Computed values

Task: estimate the PBEsol on HSE06 geometries result for C on N's site next to C on Si's site in β-Si3N4 (P63/m) (charge +2, spin 1/2, on the N site with 3 Si at a mean 1.73 Å, about Cs symmetry, nucleus: N with 3 Si at 1.73 to 1.76 Å, 3.04 Å from the atom with the most spin, mean of 2 alike).
Answer: isotropic part of the nitrogen-14 hyperfine tensor 2.69 MHz, axial part b of the ¹⁴N hyperfine interaction (A∥ = a_iso + 2b) 1.30 MHz, ¹⁴N quadrupole coupling constant e²qQ/h -1.80 MHz and atomic spin population (Voronoi partitioning) 0.025 electrons